First-principles data

formula; system; method; remark; lower bound on log10 of the ratio of uptake rates, Cu(111) to SiOCH, at 150 °C; lower bound on log10 of the ratio of uptake rates, Cu(111) to SiOCH, at 250 °C; lower bound on log10 of the ratio of uptake rates, Cu(111) to SiOCH, at 350 °C; upper limit of log10(R_Cu(111)/R_SiOCH) for uptake at 150 °C; upper limit of log10(R_Cu(111)/R_SiOCH) for uptake at 250 °C; upper limit of log10(R_Cu(111)/R_SiOCH) for uptake at 350 °C
adsorbate-free Cu(111) against model SiOCH (methylated a-SiO2, 2.8 Si-bound CH3 and 1.4 OH per square nanometre); "initial uptake of bis(ethylcyclopentadienyl)ruthenium after the inhibitor 2,2,6,6-tetramethyl-3,5-heptanedione (enol) (100 Pa; a full layer wherever it stays), precursor at 10 Pa"; transition-state theory on rev-vdW-DF2//r²SCAN+rVV10 (no better than guessing on published processes); "this method missed its lab check on sticking probabilities; first steps on ideal surfaces, not a film's selectivity; one patch of a glass that a learned potential made; the limits are for a further step that takes 1 s or no time; the slab may have a lower form; this approach missed its lab check on selectivity; uptake on Cu(111) may be too high; uptake on SiOCH may be too high"; 12.1; 11.2; 8.9; 17.2; 13.0; 10.4